Q: What does PW91 give for rhombohedral ScTlZnO4 (space group R3m)?
A: The me* is 0.22 mₑ.

Task: estimate the r²SCAN result for monoclinic ordered Mg1.5Zn1.5Ga2N4 (space group C2).
Answer: hole effective mass mh* harmonically averaged over directions 0.502 mₑ

Task: estimate the MACE-MPA-0 (machine-learned potential) result for La2CrMnS6 (space group Fm-3m).
Answer: formation energy -1.2 eV per atom

Q: What does GGA-PBEsol give for cubic Mo3TaC4 (space group Pm-3m) (constrained to the TaV3C4 lattice)?
A: The isotropic shear modulus μ (Hill approximation) is 249.1 GPa, the Young's modulus E in the Hill approximation is 645.0 GPa, the elastic stiffness c11 is 1118 GPa, the elastic stiffness c12 is 227.0 GPa and the elastic stiffness c44 is 165.3 GPa.

Q: What does GGA-PBE give for monoclinic Ni2TiCoGe4 (space group Pm) (+3% biaxial strain parallel to (100))?
A: The volume per atom is 15 Å^3/atom.

Task: estimate the r²SCAN result for tetragonal ordered Hf0.2Zr0.8N (space group I4/m).
Answer: formation energy -2.0 eV per atom

Task: estimate the r2SCAN+rVV10 result for SnGe3Se2Te2 (space group Pm) (remark: doubtful: it includes the strain energy of another functional's geometry).
Answer: formation energy -0.2 eV per atom

Q: What does GGA-PBE give for cubic Rb2SiF6 (under uniaxial strain of +0.5% in the [001] direction)?
A: The E(ε) − E(0) is 0.003 meV atom⁻¹ and the uniaxial normal stress (compression negative) is 0.099 GPa.

Q: What does GGA-PBEsol give for Mn4Fe4CO (space group Pmmm)?
A: The cell length a is 3.755 Å, the b-axis lattice constant is 3.795 Å, the lattice parameter c is 7.534 Å, the volumetric mass density is 7.286 g/cm3 and the average nearest-neighbor distance ⟨dNN⟩ is 2.029 Å.

Task: estimate the GGA-PBEsol result for monoclinic ordered Hf0.5Zr0.5NbO4 (space group Pm) (remark: doubtful).
Answer: mean density of states in a window of roughly ±0.4 eV centred on EF 0.421 states/eV per atom

Task: estimate the r²SCAN result for CoZnOTe (space group R3m).
Answer: mean density of states in a window of roughly ±0.2 eV centred on EF 0.425 states/eV per atom and average band velocity magnitude at EF 2.620 10⁵ m/s

Q: What does rigid-ion Morse (force field) give for monoclinic SnSi2O6 (space group C2)?
A: The volume per atom is 15 Å^3/atom.

Q: What does LDA give for monoclinic TiNb3Ta2C6 (space group Pm) (under uniaxial strain of -3.6% in the [010] direction)?
A: The calculated energy band gap is 0.0 eV.

Q: What does GGA-PBEsol give for AlGa5N6 (space group Cm)?
A: The volume per atom is 11 Å^3/atom.

Q: What does PBE0@PBE give for WMo3SeTe7 (space group P3m1)?
A: The calculated energy band gap is 1.6 eV.

Q: What does GGA-PBEsol give for V3TaNb2C6 (space group P-6)?
A: The calculated energy band gap is 0.0 eV.

Q: What does GGA-PBEsol give for tetragonal NaInO (space group P4/mmm)?
A: The volume per atom is 17 Å^3/atom.

Q: What does GGA-PBEsol give for FeB-type TiSi (+0.8% biaxial strain parallel to (010))?
A: The maximum first-shell Si–neighbour separation r_max is 2.763 Å and the strain perpendicular to the (010) plane is -0.556 %.

Task: estimate the GW (G0W0@PBE) result for trigonal AlIn2P2As (space group P3m1).
Answer: calculated minimum vertical band gap 1.370 eV

Task: estimate the PBE+D4 result for Mg7Li (space group P-6m2) (-1% biaxial strain in the (0001) plane).
Answer: volume per atom 22 Å^3/atom

Q: What does GGA-PBEsol give for monoclinic Ti2ScYO6 (space group P2_1/c)?
A: The mean density of states in a window of roughly ±0.4 eV centred on EF is 0.430 states/eV per atom, the near-EF spin polarization is 65.68 % and the largest atomic spin magnetic moment is 0.766 μB.

Task: estimate the GGA-PBEsol result for Ti4H5 (space group P-42m).
Answer: volume per atom 9 Å^3/atom

Task: estimate the HSE06@PBE result for trigonal BaSb2O6 (space group P-31m) ((11-20) in-plane biaxial strain of -3.6%, no out-of-plane cell relaxation).
Answer: calculated energy band gap 5.0 eV

Task: estimate the GGA-PBEsol result for tetragonal ordered In0.5Al0.5P0.5Sb0.5 (space group P-4m2).
Answer: isotropic shear modulus μ (Hill approximation) 29.56 GPa, Young's modulus E in the Hill approximation 76.15 GPa, elastic stiffness c11 107.3 GPa, elastic stiffness c12 27.42 GPa, elastic stiffness c13 45.94 GPa and elastic stiffness c33 85.43 GPa

Task: estimate the SevenNet-l3i5 (machine-learned potential) result for orthorhombic Li2HOCl (space group Pnma).
Answer: volume per atom 15 Å^3/atom

Q: What does HSE06@PBE give for tetragonal Sn3CdO4 (space group P4mm) (constrained to the ZnSn3O4 lattice)?
A: The calculated minimum vertical band gap is 1.686 eV.

Task: estimate the LDA result for GeSb2Se2Te2 (space group R3m).
Answer: volume per atom 27 Å^3/atom

Task: estimate the MACE-MPA-0 (machine-learned potential) result for tetragonal GaScLa2O6 (space group P4/mmm).
Answer: bulk modulus K 171 GPa

Q: What does PET-MAD-S 1.6 (machine-learned potential) give for orthorhombic AlGaNAs (space group Pmm2)?
A: The bulk modulus K is 107 GPa.

Task: estimate the GGA-PBE result for tetragonal NiMnAl2 (space group P4/mmm).
Answer: mean density of states in a window of roughly ±0.2 eV centred on EF 0.462 states/eV per atom, average band velocity magnitude at EF 4.141 10⁵ m/s, near-EF spin polarization -21.84 % and largest atomic spin magnetic moment 2.195 μB

Q: What does r²SCAN give for orthorhombic NiVGe2Si2 (space group F222)?
A: The mean density of states in a window of roughly ±0.2 eV centred on EF is 0.723 states/eV per atom.

Q: What does GGA-PBEsol give for hexagonal NiPdSi (space group P-62m) (under uniaxial strain of +3% in the [0001] direction)?
A: The average transverse strain is -1.267 %.